DFT results

A nearest-neighbor Fe_Ga–Sc_Ga pair in wurtzite GaN (P6₃mc) (charge 0, spin 5/2, about C1 symmetry, nucleus: Ga with 4 N at 1.93 to 1.96 Å, 3.21 Å from the atom with the most spin) was studied in hybrid DFT (HSE06) (remark: the isotropic part lacks core polarization), where its A_iso(⁶⁹Ga) equals 7.31 MHz and its ⁶⁹Ga anisotropic hyperfine parameter b (A∥ = a + 2b) equals 1.09 MHz.